* BiInZr$_6$ [Pm$\bar{3}$]: v2-sregTM average DOS within approximately ±0.2 eV of the Fermi level 1.360 states/eV per atom